Calculated properties

Within r²SCAN, Ta$_4$BTe$_8$ (Pbam) is found to have a volumetric mass density of 8.09 g/cm^3, a decomposition energy (negative if stable) of -32 meV/atom, an atomization energy per atom of 4.80 eV/atom and a DOS at the Fermi level of 0.23 per eV per atom.
Within r²SCAN, YPaRe4 (P-3m1) is found to have a volumetric mass density of 15.89 g/cm^3, a decomposition energy (negative if stable) of 13 meV/atom, an atomization energy per atom of 6.97 eV/atom and a DOS at the Fermi level of 0.81 per eV per atom.
Cu$_6$NbO$_8$ (I422) was studied in r²SCAN, where its volumetric mass density equals 5.25 g/cm^3, its decomposition energy (negative if stable) equals 122 meV/atom, its atomization energy per atom equals 4.62 eV/atom and its DOS at the Fermi level equals 0.32 per eV per atom.
In experiments on Ba2ZnSi2O7 (C2/c), the density is 4.75 g/cm³ (Eu-doped). Ba$_2$ZnSi$_2$O$_7$ (C2/c) was studied in r²SCAN+rVV10, where its volumetric mass density equals 4.79 g/cm^3, its decomposition energy (negative if stable) equals -25 meV/atom and its atomization energy per atom equals 6.02 eV/atom.
Within r²SCAN, Y3O (R-3c) is found to have a volumetric mass density of 5.04 g/cm^3, a decomposition energy (negative if stable) of 99 meV/atom, an atomization energy per atom of 5.31 eV/atom and a DOS at the Fermi level of 0.81 per eV per atom.
PdGa$_5$ (I4/mcm) was studied in r²SCAN, where its volumetric mass density equals 7.36 g/cm^3, its decomposition energy (negative if stable) equals 13 meV/atom, its atomization energy per atom equals 3.27 eV/atom and its DOS at the Fermi level equals 0.20 per eV per atom.
Within r²SCAN+U, Fe$_7$Si$_4$O$_{16}$ (P1) is found to have a volumetric mass density of 4.20 g/cm^3 and a decomposition energy (negative if stable) of 38 meV/atom.
CsPt (P6$_3$/mmc) was studied in r²SCAN, where its volumetric mass density equals 7.34 g/cm^3, its decomposition energy (negative if stable) equals 123 meV/atom and its DOS at the Fermi level equals 0.59 per eV per atom.
YMg$_2$Ga$_4$ (C2/c) was studied in r²SCAN, where its volumetric mass density equals 4.95 g/cm^3, its decomposition energy (negative if stable) equals 42 meV/atom, its atomization energy per atom equals 3.09 eV/atom and its DOS at the Fermi level equals 0.41 per eV per atom.
When W (Pm-3n) is measured, the density is 19 g/cm³ (β-W (A15), X-ray density from lattice constant). When W (Im-3m) is measured, the cohesive energy is 203 kcal/mol (298 K). beta-tungsten was studied in r²SCAN, where its volumetric mass density equals 18.97 g/cm^3, its decomposition energy (negative if stable) equals 112 meV/atom, its atomization energy per atom equals 7.87 eV/atom and its DOS at the Fermi level equals 0.30 per eV per atom.
Ni$_3$Se$_8$ (R$\bar{3}$) was studied in GGA-PBEsol, where its volumetric mass density equals 6.87 g/cm^3, its decomposition energy (negative if stable) equals 33 meV/atom and its DOS at the Fermi level equals 0.49 per eV per atom.
Within r²SCAN, Mg$_2$In$_2$S$_5$ (P$\bar{3}$m1) is found to have a volumetric mass density of 3.55 g/cm^3, a decomposition energy (negative if stable) of 33 meV/atom and an atomization energy per atom of 3.71 eV/atom.